First-principles data

silicon nitride (Si3N4), PKA on the N sublattice, one simulation in a 182-atom β-Si3N4 cell at 0 K, 24.8 eV transferred to an atom outside the threefold axes with 3 bonds to Si, momentum tilted approx. 3° from [11-20] and 60° from the direction of a bonded neighbour, N atom at forward distance 2.5 Å and lateral offset 1.4 Å by r²SCAN molecular dynamics => distance of the struck atom from its site (at 26.78 fs) 3.28 Å, distance of the struck atom from its site (at 39.28 fs) 3.95 Å, distance of the struck atom from its site (at 58.03 fs) 4.62 Å, distance of the struck atom from its site (at 86.48 fs) 5.03 Å, distance of the struck atom from its site (at 129.68 fs) 4.68 Å, distance of the struck atom from its site (at 197.01 fs) 4.50 Å